{"formula": "Li2MgPbGe2", "sg": "R3m", "xc": "PET-OMat-S (machine-learned potential)", "formation energy [eV per atom]": -0.16}
{"formula": "LiZn", "sg": "R-3m", "xc": "GGA-PBEsol", "formation energy [eV per atom]": -0.09}
{"formula": "gallium(III) antimonide", "sg": "Cmcm", "xc": "PBE+D3(BJ)", "formation energy [eV per atom]": -0.01, "observed": "GaSb (F-43m): formation enthalpy -43.9 kJ/mol (298 K)"}
{"formula": "tantalum heminitride", "sg": "I4_1/amd", "xc": "r²SCAN", "remark": "doubtful: it includes the strain energy of another functional's geometry", "formation energy [eV per atom]": -0.94, "observed": "Ta2N (hexagonal L'3, P63/mmc): formation enthalpy -64.7 kcal/mol (298 K)"}
{"formula": "VO4", "sg": "C2/c", "xc": "r²SCAN", "remark": "doubtful: it includes the strain energy of another functional's geometry", "formation energy [eV per atom]": -1.20}
{"formula": "Ru6PdNiSi4", "sg": "Pm", "xc": "LDA", "remark": "doubtful: it includes the strain energy of another functional's geometry", "formation energy [eV per atom]": -0.39}
{"formula": "Ca3Cu3SbPAs", "sg": "P-6", "xc": "MACE-MPA-0 (machine-learned potential)", "formation energy [eV per atom]": -0.63}
{"formula": "cadmium aluminum oxide", "sg": "Pnma", "xc": "GGA-PBE", "formation energy [eV per atom]": -2.35, "observed": "CdAl2O4 (phase not stated): formation enthalpy -1919 kJ/mol (298 K)"}
{"formula": "NbW3", "sg": "P2/m", "xc": "PET-OMAD-S (machine-learned potential)", "formation energy [eV per atom]": -0.03}
{"formula": "Ta2CN", "sg": "Pmmm", "case": "Pmmm-ordered", "xc": "GGA-PBEsol", "remark": "doubtful: it includes the strain energy of another functional's geometry", "formation energy [eV per atom]": -0.87}
{"formula": "SnCdF4", "sg": "R-3m", "xc": "GGA-PBE", "formation energy [eV per atom]": -2.19}
{"formula": "HfFe2InSb", "sg": "I4mm", "xc": "GGA-PBE", "formation energy [eV per atom]": 0.18}
{"formula": "NiCu", "sg": "Pm-3m", "xc": "GGA-PBE", "formation energy [eV per atom]": 0.08}
{"formula": "ZrSnS4", "sg": "Cmmm", "xc": "GGA-PBE", "formation energy [eV per atom]": -0.83}
{"formula": "CuGaSSe", "sg": "Aem2", "xc": "PBE+D3(BJ)", "remark": "doubtful: it includes the strain energy of another functional's geometry", "formation energy [eV per atom]": -0.50}
{"formula": "TiTaNb2N4", "sg": "P3m1", "xc": "LDA", "remark": "doubtful: it includes the strain energy of another functional's geometry", "formation energy [eV per atom]": -1.63}